{"compound": "amorphous SiO2 surface with an OH density of 4.1 nm⁻²", "system": "reaction O-H* + SiCl4 → O-SiCl3* + HCl (first ligand exchange), 1.45 nm² cell", "method": "rev-vdW-DF2//r²SCAN+rVV10", "remark": "not checked against measurements; one patch of a glass that a learned potential made", "reactant adsorption energy (negative if bound) [eV]": -0.56, "overall reaction energy, from separated reactants to separated products [eV]": -0.26, "energy change from the separated reactants to the separated products, at the energetically preferred site found [eV]": -0.55, "product-complex energy relative to the separated reactants (products adsorbed, not yet desorbed) [eV]": -0.57, "desorption energy E_des (gaseous product) [eV]": 0.31}
{"compound": "Cl-covered Si(001)-2×1", "system": "reaction SiH4(g) + Cl* → H* + SiH3Cl(g) (exchange with a surface group; the two bonds swap partners) at a surface Si atom, 2.36 nm² cell", "method": "r²SCAN+rVV10", "remark": "not checked against measurements", "reactant adsorption energy (negative if bound) [eV]": -0.13, "overall reaction energy, from separated reactants to separated products [eV]": -0.01, "product-complex energy relative to the separated reactants (products adsorbed, not yet desorbed) [eV]": 0.07}
{"compound": "H-covered Si(001)-2×1", "system": "reaction SnCl4(g) + H* → SnCl3* + HCl(g) (exchange with a surface group; the two bonds swap partners) at a surface Ge atom next to Si, 2.36 nm² cell", "method": "RPBE//r²SCAN+rVV10", "remark": "not checked against measurements", "reactant adsorption energy (negative if bound) [eV]": 0.40, "overall reaction energy, from separated reactants to separated products [eV]": 0.00, "product-complex energy relative to the separated reactants (products adsorbed, not yet desorbed) [eV]": 0.10, "desorption energy E_des (gaseous product) [eV]": -0.10}
{"compound": "clean amorphous HfO2 surface", "system": "etch step CH3F(g) → CH3 (on 1 O) + F (on 1 Hf) (CH3F breaking its C-F bond), 1.19 nm² cell", "method": "ωB97M-V//r²SCAN+rVV10", "remark": "not checked against measurements; one patch of a glass that a learned potential made", "reactant adsorption energy before reaction (negative means binding) [eV]": -1.08, "ΔE from the separated reactants to the product [eV]": -1.96}